First-principles data

compound; symmetry; system; theory; remark; result
Ti(NH2)F2* fragmentation step giving TiF2* + NH2* on a TiN(100) slab with an N/Ti mixed termination; -; -; rev-vdW-DF2; this method puts whole depositions too far uphill; reaction energy (each species adsorbed separately) 1.03 eV
Ru + Hg system (two neutral atoms in free space); -; lowest-energy spin-unrestricted solution found; scalar-relativistic r2SCAN; -; "net number of unpaired spins (0.4 Å apart) 4; net number of unpaired spins (0.45 Å apart) 4; net number of unpaired spins (0.5 Å apart) 0.00; net number of unpaired spins (0.6 Å apart) 0.00; net number of unpaired spins (0.7 Å apart) 0.00; net number of unpaired spins (0.8 Å apart) 0.00"
the reaction MoO(PhEt)* → MoO* + PhEt* on Mo(321); -; PhEt: ethylbenzene; RPBE//rev-vdW-DF2; this method puts whole depositions too far uphill; reaction energy (each species adsorbed separately) -0.15 eV
Si; -; native Si interstitial next to a substitutional In dopant (Si_i–In_Si), charge 0, spin 1/2, about Cs symmetry, nucleus: Si with 4 Si at 2.36 to 2.37 Å, 4.72 Å from the atom with the most spin; DD-PBE0 on HSE06 geometries; "probably depends on the cell's size; the isotropic part lacks core polarization"; "isotropic ²⁹Si hyperfine coupling a -78.3 MHz; axial ²⁹Si hyperfine coupling b (A∥ = a + 2b) -1.57 MHz"
amorphous InGaZnO4 quenched at 3 K/ps; -; "Zn atom (bonded to 5 O; to 4 O without the defect; 2.53 Å from the defect) at interstitial H (charge +1; as a hydroxyl; nearest metals Zn at 2.4 Å, Zn at 2.5 Å, In at 2.6 Å, In at 2.8 Å and Ga at 3.3 Å)"; r2SCAN; "not checked against measurements; a learned potential made the glass; without the cell's charged background, about 0.2 eV higher per unit of positive charge; with the core hole its sign may differ"; "initial-state Zn 1s binding-energy shift (relative to its element's mean in the defect-free film) 0.28 eV; initial-state Zn 1s binding-energy shift (relative to the same atom without the defect) -0.02 eV"
amorphous SiO2 with 4.1 Si-CH3 per nm²; -; "surface Si atom (bonded to 2 O and C, and to O of the adsorbate; 1.5 Å below the adsorbate-free surface's top heavy atom) beside adsorbed atomic O, coverage 0.69 per nm²"; r2SCAN ΔSCF on r2SCAN+rVV10 geometries; "its lab check passed, but had no case like this; one small patch, and a learned potential made the glass; at best metastable, as a reacted form is lower; a bond of the surface opens"; "core-level Si 2p3/2 binding energy (from the vacuum level of the adsorbate-free surface, calibrated to one measured line) 107.38 eV; core-level Si 2p3/2 binding-energy shift (relative to the substrate's own line) -0.71 eV; initial-state part of the Si 2p3/2 shift (relative to the substrate's own line) -0.62 eV; final-state (screening) part of the Si 2p3/2 shift (relative to the substrate's own line) -0.09 eV"
Hf0.5Zr0.5O2:Sc (Pca2₁, 6.25% cation-site substitution, 1.56% of O sites vacant for charge balance); -; one Hf15Zr15Sc2O63 quasi-random supercell as a single-domain (001) film, equibiaxial strain of +3%, Voigt axes set with 1 on the long axis and 3 on the polarization vector counted from the fluorite structure; PBEsol; not checked against measurements; "piezoelectric constant e33 -2.27 C/m²; piezoelectric constant e31 -3.55 C/m²; piezoelectric constant e32 -2.13 C/m²; piezoelectric constant e15 -0.72 C/m²; piezoelectric constant e24 0.36 C/m²"
halite-type GaN with scandium replacing 45.8% of the host cations; -; σ = 0, single SQS configuration, Ga26Sc22N48; r2SCAN+rVV10; the same calculation in HSE06 missed its lab check; calculated band gap (counting any defect levels) 1.84 eV
reaction AlH3(N(CH3)3)* → AlH2(N(CH3)3)* + H* on Al/Ni-terminated NiAl(110) precovered with 1.8 (Cp) per nm²; -; supercell area of 1.64 nm²; rev-vdW-DF2; this method missed its lab check on clean surfaces' barriers; "activation barrier from the adsorbed reactant 0.19 eV; energy of the transition state relative to the gas-phase reactant -1.67 eV"
an extra K atom in amorphous Y2O3; -; charge +1, Fermi level at mid-gap, mean over cells' lowest sites; HSE06 on r2SCAN geometries; "not checked against measurements; a learned potential made the glass; the glass settled further in some cells"; solution energy (against a free K atom) -1.59 eV
amorphous In-Ga-Zn-O (In:Ga:Zn = 5:1:6); -; "O atom (bonded to 1 In and 3 Zn; to 1 In and 2 Zn without the defect; 3.70 Å from the defect) at interstitial H (charge -1; as a hydroxyl; nearest metals Zn at 2.4 Å, Zn at 2.5 Å, In at 2.7 Å, Zn at 2.9 Å and Zn at 3.3 Å)"; r2SCAN; "such values missed their lab check; a learned potential made the glass; it may ionize in a larger cell; metals trap two of the electrons, and in HSE06 such forms are almost never as stable as charge +1"; "quadrupole coupling C_Q of ¹⁷O 3.86 MHz; field-gradient asymmetry η 0.45"
the gas-phase dissociative ionization e⁻ + AlCl2(NCO) → AlCl2⁺ + NCO + 2 e⁻; -; -; B2GP-PLYP-D3(BJ)//ωB97X-D3(BJ); not checked against measurements; thermochemical threshold energy at 0 K 13.08 eV
Cr + Xe system (two neutral atoms in free space); -; most stable electronic state found, E = 0 for the dissociated atoms; scalar-relativistic Hartree-Fock; not checked against measurements; "interaction energy (0.3 Å apart) 8169.8 eV; interaction energy (0.35 Å apart) 5532.3 eV; interaction energy (0.4 Å apart) 3901.4 eV; interaction energy (0.45 Å apart) 2827.9 eV; interaction energy (0.5 Å apart) 2056.1 eV; interaction energy (0.6 Å apart) 1120.2 eV"
cubic ZrN; -; Si incorporated on the N sublattice (SiN); r2SCAN; not checked against measurements; isotropic principal value of the elastic dipole (positive if it expands the crystal) 23.1 eV
gas-phase formation of Hf(CH3O)Cl3 and HCl from HfCl4 and CH3OH by protonolysis; -; -; ωB97X-D3(BJ); -; "reaction entropy at 298 K and 1 bar -2.3 J/(mol K); zero-point contribution to the reaction enthalpy -10.5 kJ/mol"
GaAs; -; Au interstitial (Au_i); HSE06; "a lower state may be missing; spin-orbit coupling matters here, and is left out; less sure for a partly filled d or f shell; this method missed its lab check"; "transition level above valence band (+1/-1) 1.23 eV; transition level below conduction band (+1/-1) 0.12 eV"
cubic NbC; -; crystal structure from r2SCAN; HSE06 + Boltzmann transport with a constant mean free path; the same calculation in r2SCAN missed its lab check; "apparent carrier density from the size of the mean Hall coefficient at 295 K 6.65 ×10²² cm⁻³; Hall mobility at 295 K per nm of mean free path 1.31 cm²/(V s)"
an O vacancy with added H near the interface of amorphous HfO2 on monolayer WSe2; -; 2.0 Å into the amorphous HfO2 from interface 1; HISS; "one site in one model; the defect moves or rebonds away from this site; includes a wider rearrangement of the stack; a lower structure may be missing; not checked against measurements"; binding energy (positive if bound) relative to a free H atom (Fermi level at the CBM of monolayer WSe2) 3.45 eV
amorphous In-Zn oxide (In:Zn = 2:1); -; "O atom (bonded to 4 In; 2.70 Å from the defect) at interstitial H (charge -1; as H on metal; nearest metals In at 1.8 Å, In at 1.9 Å, Zn at 2.9 Å, In at 3.0 Å and Zn at 3.4 Å)"; r2SCAN; "not checked against measurements; a learned potential made the glass; usually not the lowest form at this charge; without the cell's charged background, about 0.2 eV higher per unit of positive charge; with the core hole its sign may differ"; "initial-state O 1s binding-energy shift (relative to its element's mean in the defect-free film) 0.25 eV; initial-state O 1s binding-energy shift (relative to the same atom without the defect) -0.02 eV"
zinc-blende GaP; F-43m; interstitial Fe, in the growth that favours it most, with chemical potentials relative to the elements of -0.09 eV for Fe; r2SCAN with HSE06 band edges; "a lower state may be missing; not checked against measurements"; "formation energy with Fermi level at valence band top (charge +2) 1.10 eV; formation energy with Fermi level at valence band top (charge +1) 1.47 eV; formation energy with Fermi level at valence band top (charge 0) 2.83 eV; formation energy with Fermi level at valence band top (charge -1) 5.18 eV; formation energy with Fermi level at valence band top (charge -2) 7.76 eV; formation energy with Fermi level in mid gap 2.60 eV"
Ar + Sb system (two neutral atoms in free space); -; screened-to-unscreened ratio of the internuclear potential, for the lowest state found; scalar-relativistic r2SCAN; not checked against measurements; "screening function (0.6 Å apart) 0.0443; screening function (0.7 Å apart) 0.0308; screening function (0.8 Å apart) 0.0219; screening function (0.9 Å apart) 0.0162; screening function (1 Å apart) 0.0122; screening function (1.1 Å apart) 0.00927"
bare α-Al2O3(0001); -; recoil ejection of O from the surface, O atom 0.14 Å below the topmost atom, with 3 O-Al bonds to the surface, recoil along the outward surface normal, 1.37 nm² cell, 0 K; r2SCAN; not checked against measurements; frozen-atom removal energy (to take neutral O far away with every atom frozen) 9.41 eV
amorphous In-Ga-Zn-O (In:Ga:Zn = 2:1:1); -; "O atom (bonded to 2 In, 1 Ga and 1 Zn; to 1 In, 1 Ga and 1 Zn without the defect; 2.54 Å from the defect) at an O vacancy holding one H (charge -1; as H on metal; the missing O was bonded to 1 In, 1 Ga and 1 Zn; nearest metals In at 2.2 Å, In at 2.6 Å, Ga at 3.3 Å, Zn at 3.6 Å and Ga at 3.8 Å)"; r2SCAN; "such values missed their lab check; a learned potential made the glass; it may ionize in a larger cell; metals trap two of the electrons, and in HSE06 such forms are almost never as stable as charge +1; includes a lasting rearrangement of the glass"; "quadrupole coupling C_Q of ¹⁷O -3.40 MHz; field-gradient asymmetry η 0.73"
splitting of a free GeCl2(NH3) molecule into neutral GeCl(NH3) and Cl fragments; -; -; CCSD(T)//ωB97X-D3(BJ); not checked against measurements; bond dissociation energy at 0 K 4.13 eV